Simulation summary

According to PBEsol (partly with r2SCAN force constants) + T-matrix, Zr_C in 3C-silicon carbide (q = +2, Zr displaced from the lattice site on relaxation, similar to a vacancy–interstitial complex) (remark: not checked against measurements; the defect's scattering is probably a little low; a weak resonance can come from the cell's size; from a small supercell, whose images affect the defect strongly) has a frequency of resonant phonon scattering of 4.7 THz.